formula  system  method  remark  result
Sb + Bi system (two neutral atoms in free space)  most stable electronic state found, E = 0 for the dissociated atoms  scalar-relativistic r2SCAN  not checked against measurements; lacks spin-orbit coupling, which matters here  interatomic potential energy U(r) at r = 2 Å 3.040 eV; interatomic potential energy U(r) at r = 2.2 Å -0.771 eV; interatomic potential energy U(r) at r = 2.4 Å -2.205 eV
Y + Ba system (two neutral atoms in free space)  most stable electronic state found, E = 0 for the dissociated atoms  scalar-relativistic ωB97M-V  not checked against measurements  interatomic potential energy U(r) at r = 2.4 Å 1.568 eV; interatomic potential energy U(r) at r = 2.6 Å 0.749 eV; interatomic potential energy U(r) at r = 2.8 Å 0.371 eV